Computed values

monoclinic Zn2Cd2Se3Te (Cm), (0 1 0) surface, 10.5 Å thick film by PET-OMAD-S (machine-learned potential) -> surface energy 0.24 J/m²
Sc6Se3Te4S2, 2D form by GGA-PBEsol (remark: doubtful) -> ionization potential 5.68 eV
monoclinic aluminum tantalum oxide (AlTaO4) (C2/m) by GGA-PBE -> calculated smallest direct gap 4.508 eV
Be3PAs (Pmm2) by GGA-PBEsol -> volume 13.8 Å³ per atom